| formula | symmetry | theory | remark | result |
|---|---|---|---|---|
| copper gallium sulfide (CuGa$_{2}$S$_{4}$) | #111 | r2SCAN meta-GGA | - | single-crystal elastic constant C11 76.2 GPa; single-crystal elastic constant C12 57.9 GPa; single-crystal elastic constant C13 38.8 GPa; single-crystal elastic constant C33 79.6 GPa; single-crystal elastic constant C44 33.6 GPa; single-crystal elastic constant C66 47.7 GPa |
| ZrV2Ga2 | I4/mmm | r2SCAN meta-GGA | - | single-crystal elastic constant C11 140 GPa; single-crystal elastic constant C12 142 GPa; single-crystal elastic constant C13 72.1 GPa; single-crystal elastic constant C33 256 GPa; single-crystal elastic constant C44 105 GPa; single-crystal elastic constant C66 113 GPa |
| ordered W$_{0.75}$Mo$_{0.25}$Cr | #123 | r2SCAN meta-GGA | - | imaginary part of the interband dielectric function at 0.5 eV 32; imaginary part of the interband dielectric function at 0.75 eV 48; imaginary part of the interband dielectric function at 1 eV 56; imaginary part of the interband dielectric function at 1.25 eV 53; imaginary part of the interband dielectric function at 1.5 eV 35; imaginary part of the interband dielectric function at 2 eV 31 |
| intermetallic MgTiRhIn | #99 | r2SCAN meta-GGA | - | bare plasma frequency ω$_{pl}$ 2.13 eV; Fermi velocity v$_{F}$ (rms) 3.58 ×10⁵ m/s; electrical resistivity times electron MFP 43.4 ×10⁻¹⁶ Ω m²; minimum unscreened plasma frequency 2.02 eV; maximum plasma frequency 2.34 eV; product of resistivity and electron mean free path along the most favourable axis 39.1 ×10⁻¹⁶ Ω m² |
| gadolinium cobalt boride (GdCo$_{3}$B$_{2}$) | #191 | r2SCAN meta-GGA | metallic, and in good metals electrons carry most of the heat | B/G 1.51; longitudinal sound velocity v$_{L}$ 6.49 km/s; S-wave velocity V$_{S}$ 3.85 km/s; Debye velocity 4.26 km/s; Debye characteristic temperature 573 K; minimum phonon thermal conductivity 1.6 W m⁻¹ K⁻¹ |
| FePd8Al2 | C2/m | r2SCAN meta-GGA | - | spontaneous magnetization 0.28 T; electron spin polarisation at ε$_{F}$ -30 % |
| barium neptunium fluoride (BaNp$_{2}$F$_{8}$) | #12 | HSE06 hybrid DFT | - | calculated lowest direct bandgap 3.85 eV |
| hexagonal C9H14AgN5S3 | P6_3/m | r²SCAN+rVV10 | - | electron effective mass m* 1.20 m₀ |